[DFT-r2SCAN] TiZn7 in Fm-3m, cubic: cell volume per atom = 15 Å³ per atom
[r2SCAN+rVV10] C23H28NO3P in P1, triclinic: modulus of rigidity (G) = 4.8 GPa, modulus of elasticity = 12.7 GPa, Poisson ratio (ν) = 0.32, volumetric mass density = 1.31 g/cm3, bulk modulus under hydrostatic loading = 11.6 GPa, Ranganathan–Ostoja-Starzewski anisotropy index = 4.0
[DFT-r2SCAN] Nb5MoRu2 in I4/mmm, tetragonal: CIE 1976 lightness = 86, CIE 1976 a* coordinate = -2, color parameter b* = 5, chroma (C*ab) = 6
[r2SCAN+rVV10] RbLiZnCl4 in P21/m, monoclinic: average atomic basin volume of rubidium from Bader analysis = 28.0 Å³, average atomic basin volume of lithium from Bader analysis = 3.8 Å³, average atomic basin volume of zinc from Bader analysis = 12.2 Å³, average atomic basin volume of chlorine from Bader analysis = 32.1 Å³
[DFT-r2SCAN] Ni2FeTe2 in P21/m, monoclinic: magnetisation μ0M = 0.38 T, Fermi-level spin polarization = -3 %
[r2SCAN+rVV10] RbLiTl2Se2 in Pmc21: EFG Vzz (Rb) = -3.66 ×10²¹ V/m², Rb quadrupolar asymmetry parameter ηQ = 0.34, absolute value of the nuclear quadrupole coupling constant of rubidium = 11.8 MHz, highest Rb NQR frequency = 6.01 MHz, EFG Vzz (Li) = 0.26 ×10²¹ V/m², Li quadrupolar asymmetry parameter ηQ = 0.04
[r2SCAN+rVV10] C3H8AgN5S3 in C2/c, monoclinic: E_hull = 57 meV atom⁻¹, energy of cohesion = 4.09 eV/atom, volumetric mass density = 2.24 g/cm3
[DFT-r2SCAN] Mg2CuZn in Cmcm, orthorhombic (remark: metallic, and in good metals electrons carry most of the heat): ratio of bulk modulus to shear modulus = 1.70, longitudinal elastic wave velocity (vl) = 5.20 km/s, transverse wave speed cT = 2.98 km/s, mean sound speed = 3.32 km/s, θ_Debye = 388 K, minimum lattice thermal conductivity κ_min = 0.96 W/mK